First-principles data

B2 Cu5 Pd5 [F-43m, No. 216] (geometry optimized at the r²SCAN level) was studied in LAK + Boltzmann transport with a constant mean free path (remark: not checked against measurements), where its transverse orbital magnetoresistance Δρ/ρ at Bλ = 100 T nm (averaged over three axes) equals 4.9 %, its transverse orbital magnetoresistance Δρ/ρ at Bλ = 1000 T nm (averaged over three axes) equals 78 %, its orbital LMR at B × MFP = 100 T nm (mean of three axes) equals 1.1 % and its orbital LMR at B × MFP = 1000 T nm (mean of three axes) equals 12 %.
Within HSE06 + Boltzmann transport with a constant mean free path, Os1 Si1 [Pm-3m, No. 221] (geometry optimized at the r²SCAN level) (remark: not checked against measurements) is found to have a transverse orbital magnetoresistance Δρ/ρ at Bλ = 100 T nm (averaged over three axes) of 2.0 %, a transverse orbital magnetoresistance Δρ/ρ at Bλ = 1000 T nm (averaged over three axes) of 39 %, an orbital LMR at B × MFP = 100 T nm (mean of three axes) of 0.94 % and an orbital LMR at B × MFP = 1000 T nm (mean of three axes) of 12 %.
CaPdAl [Pbcm] (r2SCAN structure, axes c < a < b) was studied in r2SCAN+SOC + Boltzmann transport with a constant mean free path (remark: not checked against measurements), where its transverse orbital magnetoresistance Δρ/ρ at Bλ = 100 T nm (averaged over three axes) equals 2.8 %, its transverse orbital magnetoresistance Δρ/ρ at Bλ = 1000 T nm (averaged over three axes) equals 66 %, its orbital LMR at B × MFP = 100 T nm (mean of three axes) equals 0.59 % and its orbital LMR at B × MFP = 1000 T nm (mean of three axes) equals 10 %.
Within r2SCAN + Boltzmann transport with a constant mean free path, N1 Sr2 [R-3m, No. 166] (geometry optimized at the r²SCAN level) (remark: not checked against measurements; without dispersion, so weakly bound layers or chains may lie too far apart) is found to have a transverse orbital magnetoresistance Δρ/ρ at Bλ = 100 T nm (averaged over three axes) of 0.20 %, a transverse orbital magnetoresistance Δρ/ρ at Bλ = 1000 T nm (averaged over three axes) of 15 %, an orbital LMR at B × MFP = 100 T nm (mean of three axes) of 0.16 % and an orbital LMR at B × MFP = 1000 T nm (mean of three axes) of 14 %.
SrPd3O4 [Pm-3n] (r2SCAN structure) was studied in PBEsol + Boltzmann transport with a constant mean free path (remark: not checked against measurements; it has a gap, or nearly one, in some functional, so may be no metal), where its transverse orbital magnetoresistance Δρ/ρ at Bλ = 100 T nm (averaged over three axes) equals 3.6 %, its transverse orbital magnetoresistance Δρ/ρ at Bλ = 1000 T nm (averaged over three axes) equals 140 %, its orbital LMR at B × MFP = 100 T nm (mean of three axes) equals 1.4 % and its orbital LMR at B × MFP = 1000 T nm (mean of three axes) equals 23 %.
Within PBEsol + Boltzmann transport with a constant mean free path, B2 LaIn (geometry optimized at the r²SCAN level) (remark: not checked against measurements; the lattice has imaginary phonons at 295 K in one or more functionals) is found to have a transverse orbital magnetoresistance Δρ/ρ at Bλ = 100 T nm (averaged over three axes) of 1.1 %, a transverse orbital magnetoresistance Δρ/ρ at Bλ = 1000 T nm (averaged over three axes) of 36 %, an orbital LMR at B × MFP = 100 T nm (mean of three axes) of 0.35 % and an orbital LMR at B × MFP = 1000 T nm (mean of three axes) of 8.6 %.
La1 Pd1 Sn1 [P-62m, No. 189] (geometry optimized at the r²SCAN level) was studied in PBEsol + Boltzmann transport with a constant mean free path (remark: not checked against measurements), where its transverse orbital magnetoresistance Δρ/ρ at Bλ = 100 T nm (averaged over three axes) equals 0.92 %, its transverse orbital magnetoresistance Δρ/ρ at Bλ = 1000 T nm (averaged over three axes) equals 53 %, its orbital LMR at B × MFP = 100 T nm (mean of three axes) equals 0.096 % and its orbital LMR at B × MFP = 1000 T nm (mean of three axes) equals 1.9 %.
Within r2SCAN+SOC + Boltzmann transport with a constant mean free path, Ca1 In4 Rh1 [Pmma, No. 51] (r2SCAN-optimized geometry with lattice parameters b < c < a) (remark: not checked against measurements) is found to have a transverse orbital magnetoresistance Δρ/ρ at Bλ = 100 T nm (averaged over three axes) of 2.1 %, a transverse orbital magnetoresistance Δρ/ρ at Bλ = 1000 T nm (averaged over three axes) of 50 %, an orbital LMR at B × MFP = 100 T nm (mean of three axes) of 0.47 % and an orbital LMR at B × MFP = 1000 T nm (mean of three axes) of 9.2 %.
Within r2SCAN+SOC + Boltzmann transport with a constant mean free path, Cu1 La1 Mg4 [P-62m, No. 189] (geometry optimized at the r²SCAN level) (remark: not checked against measurements) is found to have a transverse orbital magnetoresistance Δρ/ρ at Bλ = 100 T nm (averaged over three axes) of 4.2 %, a transverse orbital magnetoresistance Δρ/ρ at Bλ = 1000 T nm (averaged over three axes) of 89 %, an orbital LMR at B × MFP = 100 T nm (mean of three axes) of 2.3 % and an orbital LMR at B × MFP = 1000 T nm (mean of three axes) of 36 %.
Within PBEsol + Boltzmann transport with a constant mean free path, Li1 Pd2 Tl1 [I4/mmm, No. 139] (geometry optimized at the r²SCAN level) (remark: not checked against measurements) is found to have a transverse orbital magnetoresistance Δρ/ρ at Bλ = 100 T nm (averaged over three axes) of 0.60 %, a transverse orbital magnetoresistance Δρ/ρ at Bλ = 1000 T nm (averaged over three axes) of 21 %, an orbital LMR at B × MFP = 100 T nm (mean of three axes) of 0.32 % and an orbital LMR at B × MFP = 1000 T nm (mean of three axes) of 9.0 %.
Within r2SCAN+SOC + Boltzmann transport with a constant mean free path, Ta6 Zn7 [R-3m, No. 166] (geometry optimized at the r²SCAN level) (remark: not checked against measurements) is found to have a transverse orbital magnetoresistance Δρ/ρ at Bλ = 100 T nm (averaged over three axes) of 3.4 %, a transverse orbital magnetoresistance Δρ/ρ at Bλ = 1000 T nm (averaged over three axes) of 92 %, an orbital LMR at B × MFP = 100 T nm (mean of three axes) of 1.4 % and an orbital LMR at B × MFP = 1000 T nm (mean of three axes) of 25 %.
Within r2SCAN + Boltzmann transport with a constant mean free path, Au1 Ca1 Ga1 [Pnma, No. 62] (crystal structure from r2SCAN, cell edges b, a, c in order of increasing length) (remark: not checked against measurements) is found to have a transverse orbital magnetoresistance Δρ/ρ at Bλ = 100 T nm (averaged over three axes) of 2.7 %, a transverse orbital magnetoresistance Δρ/ρ at Bλ = 1000 T nm (averaged over three axes) of 51 %, an orbital LMR at B × MFP = 100 T nm (mean of three axes) of 1.2 % and an orbital LMR at B × MFP = 1000 T nm (mean of three axes) of 22 %.
Be2 Hf1 [P6/mmm, No. 191] (geometry optimized at the r²SCAN level) was studied in LAK + Boltzmann transport with a constant mean free path (remark: not checked against measurements; the lattice has imaginary phonons at 295 K in one or more functionals), where its transverse orbital magnetoresistance Δρ/ρ at Bλ = 100 T nm (averaged over three axes) equals 0.15 %, its transverse orbital magnetoresistance Δρ/ρ at Bλ = 1000 T nm (averaged over three axes) equals 8.0 %, its orbital LMR at B × MFP = 100 T nm (mean of three axes) equals 0.060 % and its orbital LMR at B × MFP = 1000 T nm (mean of three axes) equals 2.4 %.
Within LAK + Boltzmann transport with a constant mean free path, alpha-Ta5Si3 [I4/mcm] (r2SCAN structure) (remark: not checked against measurements) is found to have a transverse orbital magnetoresistance Δρ/ρ at Bλ = 100 T nm (averaged over three axes) of 3.7 %, a transverse orbital magnetoresistance Δρ/ρ at Bλ = 1000 T nm (averaged over three axes) of 65 %, an orbital LMR at B × MFP = 100 T nm (mean of three axes) of 2.0 % and an orbital LMR at B × MFP = 1000 T nm (mean of three axes) of 28 %.
Al1 Mg3 Pt2 [Fd-3m, No. 227] (geometry optimized at the r²SCAN level) was studied in r2SCAN+SOC + Boltzmann transport with a constant mean free path (remark: not checked against measurements), where its transverse orbital magnetoresistance Δρ/ρ at Bλ = 100 T nm (averaged over three axes) equals 3.3 %, its transverse orbital magnetoresistance Δρ/ρ at Bλ = 1000 T nm (averaged over three axes) equals 68 %, its orbital LMR at B × MFP = 100 T nm (mean of three axes) equals 1.2 % and its orbital LMR at B × MFP = 1000 T nm (mean of three axes) equals 19 %.
Within r2SCAN + Boltzmann transport with a constant mean free path, Li2AuSn [F-43m] (r2SCAN structure) (remark: not checked against measurements) is found to have a transverse orbital magnetoresistance Δρ/ρ at Bλ = 100 T nm (averaged over three axes) of 0.67 %, a transverse orbital magnetoresistance Δρ/ρ at Bλ = 1000 T nm (averaged over three axes) of 22 %, an orbital LMR at B × MFP = 100 T nm (mean of three axes) of 0.70 % and an orbital LMR at B × MFP = 1000 T nm (mean of three axes) of 18 %.